Calculated properties

| crystal | space group | system | method | remark | surface energy [J/m²] |
|---|---|---|---|---|---|
| IrIn<sub>2</sub>(110) slab | Fm-3m | film thickness 11.2 Å | HSE06 | doubtful: it includes the strain energy of another functional's geometry | 1.07 |